LiRaFeF6 (11-20) surface [P312], 8.0 Å slab
functional: HSE06 hybrid DFT
theoretical band gap: 4.79 eV

BaRuP [P4/nmm]
functional: DFT-LDA
theoretical band gap: 0.00 eV

BaZn2Sb2, (100) film, about 13 Å thick (on the ordered crystal's own axes), with Cd for the outermost Zn
functional: HSE06 hybrid DFT
theoretical band gap: 0.00 eV

MgScCuZn [F-43m], (110) surface, 6.8 Å film
functional: HSE06 hybrid DFT
theoretical band gap: 0.00 eV

La4Pd2Ag5 [P2/m], (001) surface, 8.9 Å film
functional: r²SCAN+SOC
theoretical band gap: 0.00 eV

Co3NiPt4Se16 [P1]
functional: r2SCAN meta-GGA
theoretical band gap: 0.00 eV

Rb2NaMnF6 [I4/mmm]
functional: DFT (PBEsol)
theoretical band gap: 0.57 eV

V4Rh5 [I4/mmm]
functional: HSE12
theoretical band gap: 0.00 eV